First-principles data

| compound | space group | case | theory | B_0 [GPa] |
|---|---|---|---|---|
| HfTiTa2N4 | Pmm2 | 1 + 1 superlattice | PET-MAD-S 1.6 (machine-learned potential) | 257 |
| YGaSc4N6 | P2/m | superlattice with 1/1 periodicity | MACE-MPA-0 (machine-learned potential) | 174 |